Cr2CoGa [Fm-3m, No. 225], P = 1.5 GPa | DFT-PBE | net magnetic moment: 1.47 μB/atom
cubic K2ReBr6 [Fm-3m, No. 225], (111) biaxial strain, ε∥ = +2%, ε⊥ = 0 | optB86b-vdW (remark: not the ground state) | net magnetic moment: 0.33 μB/atom
PbCo3Mn4O12 [R-3, No. 148] | DFT (r2SCAN) | net magnetic moment: 1.05 μB/atom
KMnF3 [Pm-3m, No. 221], in the KCuF3 lattice | DFT-PBE | net magnetic moment: 1.00 μB/atom
Rb2VFeF8 [P2/c, No. 13] | PBE+U | net magnetic moment: 0.25 μB/atom
CrN [P-6m2], on the lattice of MoN | DFT-PBEsol | net magnetic moment: 0.12 μB/atom
Fe2Cr3CoO8 [Cm, No. 8] | PBE+U | net magnetic moment: 0.07 μB/atom
Ir4CoCu4Al7 [Cmm2, No. 35] | DFT (r2SCAN) | net magnetic moment: 0.19 μB/atom